Calculations on a free-standing (111) film of 5 cation layers cut from polar orthorhombic (Pca21) Hf0.5Zr0.5O2 (polar axis c, Hf and Zr in alternate planes, at -3% biaxial strain, with 1 × (OH⁻ added on the positive face and H⁺ added on the negative face) per 43 Å² cell) with r2SCAN+rVV10 (remark: not checked against measurements) yield an average metal–oxygen bond distance for O bonded to 2 cations at the positively poled surface of 2.04 Å, a mean QTAIM charge of O with 2 nearest-neighbour cations at the polarisation's positive face of -1.30 e, an average metal–oxygen bond distance for O bonded to 3 cations at the positively poled surface of 2.14 Å, a mean QTAIM charge of O with 3 nearest-neighbour cations at the polarisation's positive face of -1.32 e, an average metal–oxygen bond distance for O bonded to 4 cations at the positively poled surface of 2.16 Å and a mean QTAIM charge of O with 4 nearest-neighbour cations at the polarisation's positive face of -1.34 e. Calculations on the reaction Hf-O + H2 → Hf-H + H-O of one molecule with one Hf-O bond in amorphous HfO2 (at one 2.2 Å bond picked as typical, with the attacked Hf bonded to 8 O, and the leaving O to 3 Hf at angles of 103° and 144° to the bond, with the molecule beside it, before it reacts) with r2SCAN+rVV10 (remark: a learned potential made the glass) yield a Hf–O distance (attacked atom to leaving atom) of 2.19 Å, a separation between the Hf under attack and the incoming molecule's attacking H of 4.06 Å, a distance between the attacking H of the molecule and the transferred H of 0.75 Å and a distance between the leaving-group oxygen and the transferring hydrogen of 5.03 Å. With PBEsol, we obtain for a pseudomorphic Ti film on Ag(111) (remark: the same calculation in r2SCAN+rVV10 missed its lab check on wetting) an energy cost per film atom of growing monolayer 1 from strain-free bulk metal (negative when wetting is favoured) of 0.69 eV, a layer 2 addition energy per atom, relative to the equilibrium bulk metal of -0.20 eV, a layer 3 addition energy per atom, relative to the equilibrium bulk metal of 0.07 eV, a change in surface energy on adding the first monolayer, relative to the bulk metal of 1.55 J/m2, an energy released per atom on forming the first monolayer from free gas-phase atoms (positive if exothermic) of 5.13 eV and a subsurface burial energy of the first monolayer, per atom (negative if burial is favored) of -0.58 eV. Calculations on the gas-phase reaction SnH3(OSiMe3) → SnH3 + OSiMe3 with a collision-limit estimate on ωB97M-V//PBE0-D3(BJ) (remark: not checked against measurements) yield an upper bound on log10(k∞/s⁻¹) at 200 °C of -25.4, an upper bound on log10(k∞/s⁻¹) at 300 °C of -17.8 and an upper bound on log10(k∞/s⁻¹) at 400 °C of -12.4. With LDA, we obtain for monoclinic HfO2, space group P21/c, with Al on 12.5% and Nb on 12.5% of cation sites (no applied stress, one SQS realization with cell contents Hf24Al4Nb4O64) (remark: not checked against measurements) an energy relative to the polar orthorhombic Pca2_1 phase of -61.1 meV per formula unit. With RPBE//r2SCAN+rVV10, we obtain for the ligand transfer O* + Hacac → O-H* + acac*, which hands acac to a top Si atom (originally bonded to 4 O) on a-SiO2 with free OH at 1.4 per nm² (1.45 nm² surface cell) (remark: not checked against measurements; one patch of a glass that a learned potential made; the site is in a strained three-membered ring; the surface is metastable, as it has a lower form) a reactant adsorption energy before reaction (negative means binding) of -0.38 eV, a reaction energy relative to the separated reactants of 0.02 eV and a reaction energy (from the separated reactants to the product, in the surface's lowest form found) of -0.20 eV. Calculations on cleavage through a sheet of Mo on Co sites in the (0001) plane of Co (space group P63/mmc) (4.78 Mo per nm² or 1 per 4 primitive cells of the plane, neutral cell, cut between atomic planes 1.98 Å apart) with PBEsol yield a max. atomic magnetic moment (rigid opening displacement δ = 2.2 Å) of 1.78 μB and a largest local moment μ_max in the unrelaxed, widely separated halves of 1.77 μB. With LDA, we obtain for Al0.75Sc0.25N (wurtzite), Lu content 4.17% of cation sites (zero stress, one Al34Sc12Lu2N48 SQS supercell, coherent switching path through the planar layered-hexagonal structure) (remark: not checked against measurements) a transition-state energy for polarization switching, relative to the initial polar state of 80.6 meV per formula unit, an energy of the switched state relative to the initial state, with the dopant sites unchanged of 6.3 meV per formula unit and a c-axis spontaneous polarization, half the polarization change on switching of 113.5 μC/cm2. Calculations on the reaction CH4(g) + H* → CH3* + H2(g) (exchange with a surface group; the two bonds swap partners) at a surface Si atom on H-passivated 4H-SiC(0001) (0.98 nm² surface cell) with transition-state theory on r2SCAN+rVV10 (remark: not checked against measurements) yield a base-10 logarithm of the per-site rate (s⁻¹, per free site) of barrier crossing from the gas at 1 Torr and 1100 °C of -8.5, a base-10 logarithm of the per-site rate (s⁻¹, per free site) of barrier crossing from the gas at 1 Torr and 1350 °C of -6.6 and a base-10 logarithm of the per-site rate (s⁻¹, per free site) of barrier crossing from the gas at 1 Torr and 1600 °C of -5.1. Calculations on an O atom (bonded to 3 In and 1 Zn; 2.91 Å from the defect) at an O vacancy (charge 0; the missing O was bonded to 4 In; nearest metals In at 1.9 Å, In at 2.0 Å, In at 2.6 Å, In at 2.6 Å and In at 3.6 Å) in amorphous multicomponent oxide with In, Ga and Zn cations in a mole ratio of 3:1:1 with LAK on r2SCAN geometries (remark: such values missed their lab check; a learned potential made the glass) yield a ¹⁷O quadrupole coupling constant (C_Q) of 1.32 MHz. With r2SCAN+rVV10, we obtain for the reaction Hf(CH3)* + F* + CH4(g) → Hf(CH3)2* + HF(g) at the added Hf atom (originally bonded to 6 F) on HfF4(100) carrying one additional HfF4 formula unit (1.52 nm² surface cell) (remark: not checked against measurements) a ligand uptake energy (negative = exothermic) of 2.46 eV. Calculations on tetragonal (P42/nmc) Hf0.5Zr0.5O2 with Sm on 18.8% of the cation sites and compensating vacancies on 4.69% of the O sites (stress-free, one quasi-random Hf13Zr13Sm6O61 cell) with PBEsol (remark: the same calculation in r2SCAN+rVV10 missed its lab check; the polar phase is strongly distorted; a more distorted form of the stress-free polar phase is lower; the tetragonal cell is distorted, and is tetragonal only on average; nearer to cubic than to tetragonal) yield an energy relative to the polar orthorhombic Pca2_1 phase of -84.9 meV per formula unit. With rev-vdW-DF2, we obtain for the reaction CH4* → CH3* + H* on Si-terminated hexagonal MoSi2(10-11) a transition-state C–H bond length for the bond being broken of 1.56 Å, a ν‡ (magnitude of the imaginary frequency, fixed slab) of 813 cm^-1, a q_Bader(ads) at the TS of -0.43 e and a ZPE difference between transition state and initial state of -0.12 eV. With ωB97M-V//ωB97X-D3(BJ), we obtain for the gas-phase dissociative ionization e⁻ + ZrCp(OH) → ZrCp⁺ + OH + 2 e⁻ (remark: not checked against measurements) a thermochemical threshold E_th(0 K) of 11.02 eV. With ωB97M-V/C-PCM//B3LYP-D4 with no outer waters and a literature proton hydration energy, we obtain for the acid–base equilibrium [In(C2H8N2)(H2O)4]³⁺ ⇌ H⁺ + [In(C2H8N2)(OH)(H2O)3]²⁺ in aqueous medium (ligand, in any protonation state: ethylenediamine) (remark: the same calculation in ωB97M-V/SMD missed its lab check) an ionisation constant pKa at 25 °C of -6.1. With BEEF-vdW on rev-vdW-DF2 geometries, we obtain for an ordered monolayer of the thiol C11H24OS (R-SH → RS* + ½ H2, R = 11-hydroxyundecyl) on clean copper (111) surface (molecular coverage 5.21 nm⁻², 2 per periodic cell) (remark: not checked against measurements; without the metal adatoms that real thiolates bind) an average reaction energy per adsorbate (uncoated surface and gas as reference, negative = favourable) of -1.42 eV.